First-principles data

o-zirconium(IV) nitride(001) slab, N termination above N, Zr and Zr | r²SCAN | out-of-plane displacement of outer nitrogen atoms (positive away from the slab centre) -0.09 angstrom
Ag2BiS3 (P-1), (-111) surface, ending in AgBi over 2 S | r²SCAN | out-of-plane displacement of outer silver atoms (positive away from the slab centre) -0.31 angstrom | out-of-plane displacement of outer bismuth atoms (positive away from the slab centre) 0.08 angstrom
V₂CrRbO₇(100) slab (P2/c), half a layer of Rb termination above O | r2SCAN+U | out-of-plane displacement of outer rubidium atoms (positive away from the slab centre) -0.40 angstrom
V₃SiC(102) slab (Pnma), Si termination above V | r²SCAN | out-of-plane displacement of outer silicon atoms (positive away from the slab centre) -0.07 angstrom
CaAl2Si2-type Cd₂BaAs₂(0001) slab, Cd termination above As | r2SCAN+rVV10 | out-of-plane displacement of outer cadmium atoms (positive away from the slab centre) -0.21 angstrom
AlBeNa₃Si₂O₈(001) slab (P2₁2₁2), BeO₂ termination above 2 Na | r²SCAN | out-of-plane displacement of outer beryllium atoms (positive away from the slab centre) -0.67 angstrom | out-of-plane displacement of outer oxygen atoms (positive away from the slab centre) 0.12 angstrom
Pt₂Ni(101) slab (I4/mmm), half a layer of Ni termination above Pt | r²SCAN | out-of-plane displacement of outer nickel atoms (positive away from the slab centre) -0.27 angstrom
Nb₅Ba₂O₉(101) slab (P4/mmm), half a layer of NbO termination above BaNbO | r²SCAN | out-of-plane displacement of outer niobium atoms (positive away from the slab centre) -0.14 angstrom | out-of-plane displacement of outer oxygen atoms (positive away from the slab centre) -0.30 angstrom